crystal & space group & system & theory & remark & net magnetization [Bohr magnetons per atom] \\
\hline
cubic GaMnRh₂ & Fm3̄m & -0.75% [001] uniaxial strain & HSE06 & - & 1.19 \\
tetragonal Au₂Ti₃W & P4/mmm & - & r2SCAN & doubtful & 0.22 \\
hexagonal CuRu₂ & P6̄m2 & constrained to the Ru₂Rh lattice & PBEsol & - & 0.08 \\
tetragonal Fe₂Mg₂Y & I4/mmm & - & r2SCAN+SOC & - & 0.82 \\
L10 MnNi & P4/mmm & - & r2SCAN & - & 0.00 \\
hexagonal InNi₃ & P6₃/mmc & (112̄0) biaxial strain, ε = +1.5% & WC & - & 0.12 \\
rhombohedral Mo₂S₃Se₃Ti & R3 & constrained to the Zr₂TiS₃Se₃ lattice & HSEsol & - & 0.44 \\
MnCoNi3 & Cm & - & PBEsol & - & 0.59 \\
trigonal C₆CrMoSi₄ & P3m1 & - & LAK & - & 0.17 \\
trigonal S₃SeSnV & P3m1 & - & rVV10 & - & 0.18 \\
trigonal MoNbO₉W & P3m1 & - & HSE06 & - & 0.08 \\
triclinic CoPdPt₂ & P1̄ & - & r2SCAN & - & 0.77 \\
orthorhombic Ba₂CoO₃ & Immm & - & r2SCAN & - & 0.26 \\
tetragonal La₆MnN₂Zn & I4/mmm & (110) biaxial strain, ε = +2.4% & HSE06 & - & 0.20 \\
FrFeF6 & R-3m & on the lattice of FrRuF6 & HSE06 & - & 0.38 \\
AlCo2Ni & P4/mmm & - & HISS & doubtful: it relaxed to a cell whose proportions differ from the given one's by over 8% & 0.75 \\
rhombohedral EuSeSnTe & R3̄m & - & r2SCAN & - & 1.75 \\
trigonal CdF₆InMo & P312 & - & mBEEF & - & 0.33 \\
orthorhombic Hg₄MnSe₂Te₃ & Imm2 & - & HSE06 & not the ground state & 0.50 \\
CrC & Fm-3m & - & HSE06 & - & 1.00 \\
monoclinic CoRu₂ & C2/c & - & PBEsol & - & 0.09 \\
hexagonal Co₂Si & P6̄2m & - & PBEsol+SOC & - & 0.53 \\
hexagonal Cd₂MnS₃ & P6₃mc & (112̄0) biaxial strain, ε = +1% & r2SCAN & not the ground state & 0.83 \\
Pr2CuNi3B4 & C222 & - & HSE06 & - & 0.59 \\